Q: What does r2SCAN give for Sc3In2Ga3BAl3N12 (P3)?
A: The average electron effective mass is 0.26 m0.

Task: estimate the rev-vdW-DF2 result for boron oxide (B2O3) (R-3c).
Answer: average electron effective mass 0.68 m0

Task: estimate the WC result for Ag4AlGa3O8 (R-3m).
Answer: average electron effective mass 0.34 m0

Task: estimate the WC result for zinc metasilicate (ZnSiO3) (C2/m).
Answer: average electron effective mass 0.33 m0

Q: What does PBE give for ScInO3 (R3c)?
A: The average electron effective mass is 0.39 m0.

Task: estimate the LDA result for BaSr3F8 (Pm-3m).
Answer: average electron effective mass 0.51 m0

Task: estimate the PBE+D3(BJ) result for Ga4AlSb2As3 (Cm) (remark: doubtful: the gap is so narrow that the bands may be inverted).
Answer: average electron effective mass 0.03 m0

Task: estimate the vdW-DF-cx result for Hf3S4Se2 (Cm) (remark: doubtful).
Answer: average electron effective mass 0.51 m0

Q: What does PBEsol give for Ba6SiGeO10 (I-42m)?
A: The average electron effective mass is 0.47 m0.

Q: What does r2SCAN give for InGaAlSbAs2 (Pm)?
A: The average electron effective mass is 0.05 m0.

Task: estimate the SCAN result for titanium orthosilicate (TiSiO4) (Pmc21) (remark: doubtful).
Answer: average electron effective mass 2.48 m0

Task: estimate the LDA result for SrCaHf2O4F4 (Pm) (remark: doubtful).
Answer: average electron effective mass 1.76 m0

Task: estimate the r2SCAN result for HfSi2GeO8 (P-1).
Answer: average electron effective mass 0.50 m0

Q: What does LDA give for TaVW2O11 (R3m)?
A: The average electron effective mass is 0.72 m0.

Q: What does PBEsol give for ZnIn2Te2Se2 (Fmm2) (remark: doubtful)?
A: The average electron effective mass is 0.17 m0.

Task: estimate the rev-vdW-DF2 result for a 2D form of Sn2Ge2SSe3 (Pm) (1-layer slab).
Answer: average electron effective mass 0.21 m0

Q: What does PBE+D3(BJ) give for MoSeTe (P63mc)?
A: The average electron effective mass is 0.49 m0.

Q: What does rev-vdW-DF2 give for SnHfO3 (R-3)?
A: The average electron effective mass is 0.98 m0.

Task: estimate the LDA result for ScNbCo2Sb2 (R3m).
Answer: average electron effective mass 1.77 m0

Task: estimate the r2SCAN+D3(BJ) result for a sheet of orthorhombic Sb2Se3 (Pnma) (2 layers).
Answer: average electron effective mass 0.20 m0

Task: estimate the r2SCAN+rVV10 result for GeSb2SeTe3 (R3m).
Answer: average electron effective mass 0.13 m0

Q: What does PBE+D3 give for SnSi3O8 (P2)?
A: The average electron effective mass is 0.36 m0.

Task: estimate the PBE+D3(BJ) result for SnPtS4 (P2/m).
Answer: average electron effective mass 0.48 m0

Task: estimate the mBJ result for Al5In3P3As2Sb3 (Pm).
Answer: average electron effective mass 0.16 m0

Q: What does PBE+D3(BJ) give for InGaSSe (R3m)?
A: The average electron effective mass is 0.12 m0.

Q: What does optB88-vdW give for Mo2SSe3 (Cm)?
A: The average electron effective mass is 0.73 m0.

Task: estimate the LDA result for LaAsI6 (R3).
Answer: average electron effective mass 1.47 m0

Q: What does r2SCAN+rVV10 give for Bi4Sb4S6Te5Se (Pm)?
A: The average electron effective mass is 0.34 m0.

Q: What does PBEsol give for ScHgGaO4 (R3m)?
A: The average electron effective mass is 0.30 m0.

Q: What does PBE give for YSc2InN4 (I-4m2)?
A: The average electron effective mass is 0.31 m0.

Q: What does r2SCAN give for NaLiS2 (C2/m)?
A: The average electron effective mass is 0.54 m0.

Task: estimate the LDA result for a sheet of 3R-MoS2 (R3m) (3 layers).
Answer: average electron effective mass 0.44 m0